An O atom (bonded to 2 In and 1 Ga; 3.58 Å from the defect) at interstitial H (charge +1; as a hydroxyl; nearest metals In at 2.6 Å, In at 2.6 Å, In at 2.9 Å, Ga at 3.1 Å and In at 3.1 Å) in amorphous InGaZnO4 of low density (5.24 g/cm³) was studied in HSE06 on r2SCAN geometries (remark: such values missed their lab check; a learned potential made the glass), where its quadrupole coupling C_Q of ¹⁷O equals 3.03 MHz.
Within LAK on r2SCAN geometries, an O atom (bonded to 3 In; 2.88 Å from the defect) at an O vacancy (charge 0; the missing O was bonded to 3 In; nearest metals In at 1.7 Å, In at 2.0 Å, In at 2.1 Å, In at 3.7 Å and In at 3.7 Å) in amorphous indium-gallium oxide (3:1 In:Ga) (remark: such values missed their lab check; a learned potential made the glass; the structure isn't a minimum in HSE06; it may ionize in a larger cell) is found to have a quadrupole coupling C_Q of ¹⁷O of 5.71 MHz.